Calculated properties

monoclinic C₆H₁₈SSi₂ [C2/c], under 4 GPa / r2SCAN+D3(BJ) (remark: doubtful) / directionally averaged hole effective mass (harmonic mean): 3.100 m_e
orthorhombic TiLiNO [Pmmn] / r2SCAN / directionally averaged hole effective mass (harmonic mean): 0.374 m_e
tetragonal CTe₂ [P4₂/mnm], under 0.5 GPa / PBEsol+D3(BJ) (remark: doubtful: the gap is so narrow that the bands may be inverted) / directionally averaged hole effective mass (harmonic mean): 0.595 m_e
monoclinic C₁₀H₈I₂N₂Pt [C2/c] / rVV10 (remark: doubtful) / directionally averaged hole effective mass (harmonic mean): 2.755 m_e
trigonal W₂Mo₂S₇Te [P3m1], uniaxial strain ∥ [112̄0]: +0.8% / GFN1-xTB (tight binding) / directionally averaged hole effective mass (harmonic mean): 0.896 m_e
monoclinic W₃CrO₁₂ (tungsten chromium oxide) [Cm] / r2SCAN (remark: doubtful: the cells may differ in a second way, such as a distortion that only some of them made, so their differences needn't come from the stated change) / directionally averaged hole effective mass (harmonic mean): 1.761 m_e
monoclinic SrPb₅Te₆ (strontium lead telluride) [C2/m] / mBJ (remark: doubtful) / directionally averaged hole effective mass (harmonic mean): 0.368 m_e
Ba2GaO3Br [P4/nmm] / PBEsol / directionally averaged hole effective mass (harmonic mean): 1.825 m_e
orthorhombic CI₃F [Pnma], under 6 GPa / rVV10 (remark: doubtful) / directionally averaged hole effective mass (harmonic mean): 0.794 m_e
cubic IrBiS (iridium bismuth sulfide) [P2₁3], -3.6% strain along the [001] axis, no transverse cell relaxation / PBEsol (remark: doubtful) / directionally averaged hole effective mass (harmonic mean): 0.390 m_e
triclinic C₁₄H₄Br₁₀ [P1̄], under 3 GPa / rVV10 / directionally averaged hole effective mass (harmonic mean): 2.497 m_e
rhombohedral In₂MgSiO₆ [R3̄] / PBEsol / directionally averaged hole effective mass (harmonic mean): 1.952 m_e / Voigt–Reuss–Hill shear modulus: 92.80 GPa / Hill Young's modulus EH: 231.6 GPa / stiffness matrix element C11: 324.5 GPa / stiffness matrix element C12: 120.7 GPa